DFT results

At the r2SCAN+rVV10 level, the interface between Ga(010) and BaO-ended BaTiO3(001) shows a film–substrate separation of 3.05 Å.
According to r2SCAN+rVV10 with HSE06 band edges, Ir(110)/ZrSe3(001) (remark: this method failed a lab check: a barrier's change between two metals on one substrate) has an electron Schottky barrier of -0.0391 eV and a hole Schottky barrier of 0.986 eV.
At the HSE06 + spin-orbit coupling level, the Ge/ZnMgS (12.5% Zn) heterojunction on Ge(110) (remark: this method failed a lab check: barrier for electrons) shows a ΔE_c (Zn0.125Mg0.875S relative to Ge) of 0.434 eV.
At the r2SCAN+rVV10 level, the Ti2AlN(0001)/Sr2Nb5O9(001) interface shows a separation work of 2.30 J/m^2, a shortest film–substrate distance of 2.08 Å and a V_CPD of 1.92 eV.
According to r2SCAN+rVV10 with HSE06 band edges, Fm-3m PbS(100) on P63/mmc BN(0001) has a ΔE_v (PbS relative to BN) of 2.37 eV and a ΔE_c (PbS relative to BN) of -2.71 eV.
According to r2SCAN+rVV10, LiSi2N3 [Cmc2_1] has an atomic volume of 9.6 Å3/atom.
At the r²SCAN level, a Cr3Al electrode on a-Al2O3 (remark: a learned potential made the glass) shows a vacuum work function of the electrode cleaved from the insulator of 4.17 eV and an unrelaxed interfacial separation energy per unit area of 1.80 J/m^2.
According to r2SCAN+rVV10 with HSE06 band edges, Ni3Se2(01-12)/BaTe3(100) (remark: this method failed a lab check: a barrier's change between two metals on one substrate) has an electron Schottky barrier of 0.749 eV and a hole Schottky barrier of 0.634 eV.
According to r2SCAN+rVV10 with HSE06 band edges, F-43m GaP(110) on I-42d CuGaSe2(110) has a ΔE_v (GaP relative to CuGaSe2) of -0.194 eV and a ΔE_c (GaP relative to CuGaSe2) of 0.655 eV.
According to r2SCAN+rVV10 with HSE06 band edges, WS2(0001) on top of Rb2O(111) has a ΔE_v (WS2 relative to Rb2O) of -0.455 eV and a ΔE_c (WS2 relative to Rb2O) of -1.70 eV.
At the r2SCAN+rVV10 level, the PdS(110)/TiO2(110) (P4_2/mnm) interface shows a separation work of 0.338 J/m^2, a shortest film–substrate distance of 1.62 Å and an interface dipole potential step ΔV of 0.941 eV.
At the r2SCAN+rVV10 with HSE06 band edges level, Tb(10-10)/hexagonal Si3N4(10-10) (remark: this method failed a lab check: a barrier's change between two metals on one substrate; 4f levels left out) shows an electron Schottky barrier of 3.40 eV and a hole Schottky barrier of 2.39 eV.
At the r2SCAN+rVV10 level, the Mo(110)/c-BN(110) interface (remark: this method failed a lab check: work of separation) shows a separation work of 3.24 J/m^2.
According to r2SCAN+rVV10, the Na(100)/LuMg(100) interface has a separation work of 0.877 J/m^2, a shortest film–substrate distance of 3.48 Å and a V_CPD of -0.584 eV.
According to r2SCAN+rVV10 with HSE06 band edges, a bilayer with PbI2 on top of PtO2 (remark: this method failed a lab check: barrier for holes) has a ΔE_v (PtO2 relative to PbI2) of -1.37 eV.
According to r2SCAN+rVV10 with HSE06 band edges, Ag(100)/Y3Al5O12(110) (remark: this method failed a lab check: a barrier's change between two metals on one substrate) has an electron Schottky barrier of 2.80 eV and a hole Schottky barrier of 3.45 eV.
At the r2SCAN+rVV10 level, the SiC2N4(100)/CaO(100) interface shows a separation work of 1.41 J/m^2, a shortest film–substrate distance of 1.66 Å and an interface dipole potential step ΔV of 4.06 eV.
At the HSE06 + spin-orbit coupling level, the InGaSb (37.5% In)/In0.1875Al0.3125Ga0.5As0.125Sb0.875 heterojunction on GaSb(001) shows a ΔE_c (In0.1875Al0.3125Ga0.5As0.125Sb0.875 relative to In0.375Ga0.625Sb) of 0.261 eV, a ΔE_v (In0.375Ga0.625Sb relative to In0.1875Al0.3125Ga0.5As0.125Sb0.875) of 0.291 eV, a calculated band gap E_g of In0.375Ga0.625Sb of 0.329 eV and a calculated band gap E_g of In0.1875Al0.3125Ga0.5As0.125Sb0.875 of 0.881 eV.
According to r2SCAN+rVV10, P-6m2 MoP(0001) on P-6m2 InSe(0001) (remark: this method failed a lab check: work of separation) has a separation work of 1.85 J/m^2.
At the r2SCAN+rVV10 with HSE06 band edges level, Zn2SnO4(101) [spinel (111)] on top of CaO2H2(0001) shows a ΔE_v (Zn2SnO4 relative to CaO2H2) of 1.51 eV and a ΔE_c (Zn2SnO4 relative to CaO2H2) of -1.82 eV.
According to r2SCAN+rVV10, the NdCd(100)/hexagonal Si3N4(10-10) interface has a shortest film–substrate distance of 2.40 Å and an interface dipole potential step ΔV of -2.05 eV.
According to r2SCAN+rVV10 with HSE06 band edges, CaMg2N2(10-11) on top of As2S3(010) has a ΔE_v (CaMg2N2 relative to As2S3) of 1.49 eV and a ΔE_c (CaMg2N2 relative to As2S3) of 2.09 eV.
At the r2SCAN+rVV10 with HSE06 band edges level, Fm-3m Al(110) on P-4m2 AlInAs2(100) [zincblende (110)], fit 3 (remark: this method failed a lab check: a barrier's change between two metals on one substrate) shows an electron Schottky barrier of 0.603 eV and a hole Schottky barrier of 0.795 eV.
At the r2SCAN+rVV10 level, TaV [Pm-3m] shows a magnetic moment of 0.00 μB/atom.
According to r2SCAN+rVV10 with HSE06 band edges, arsenene monolayer contacted by ZrSiS (remark: this method failed a lab check: a barrier's change between two contacts, against spectra) has an electron Schottky barrier of 1.24 eV and a hole Schottky barrier of 0.862 eV.
According to a dielectric-dependent hybrid + spin-orbit coupling, β-Al1.25In0.25Ga0.5O3/β-Ga2O3 on β-AlGaO3(−201) has a ΔE_c (β-Ga2O3 relative to β-Al1.25In0.25Ga0.5O3) of -0.734 eV, a calculated band gap E_g of β-Al1.25In0.25Ga0.5O3 of 6.07 eV and a calculated band gap E_g of β-Ga2O3 of 5.24 eV.
At the r2SCAN+rVV10 level, the MgBr2(0001)/CuInSe2(101) interface shows a separation work of 0.155 J/m^2, a shortest film–substrate distance of 3.50 Å and an interface dipole potential step ΔV of -0.0705 eV.
According to r2SCAN+rVV10, the In(110)/Bi12SiO20(100) interface has a shortest film–substrate distance of 2.10 Å and an interface dipole potential step ΔV of -0.193 eV.
At the r2SCAN+rVV10 level, the Bi2Se3O10(100)/NaInSe2(01-12) interface shows a separation work of 0.708 J/m^2, a shortest film–substrate distance of 2.36 Å and an interface dipole potential step ΔV of 0.298 eV.
According to r2SCAN+rVV10, the Ag(110)/In2O3(110) interface has a shortest film–substrate distance of 2.28 Å and an interface dipole potential step ΔV of -0.304 eV.
According to r²SCAN, Fe7GaAl4 [Cm] has an atomic volume of 12.7 Å3/atom.
At the r2SCAN+rVV10 with HSE06 band edges level, P-3m1 MgI2(0001) on R-3m Bi2Se3(0001) shows a ΔE_v (MgI2 relative to Bi2Se3) of -0.937 eV and a ΔE_c (MgI2 relative to Bi2Se3) of 2.98 eV.